compound, symmetry, theory, remark, effective mass of electrons [m₀]
SrIn2I4, C2/m, r2SCAN+rVV10, -, 0.42
In2PbBr6, R3, r2SCAN+D3(BJ), -, 0.50
In2Ga5P4As3, Cm, DFT-PBEsol, -, 0.05
CsInS2, R-3m, DFT-r2SCAN, -, 0.24
CsNaHgS2, I-4m2, vdW-DF-C09, -, 0.20
Cs2HfF6, Fm-3m, rSCAN, -, 0.51
AlPS3, C2/m, HLE16, -, 0.44
Cu2SnSiO6, Pmm2, LDA+U, not the ground state, 1.50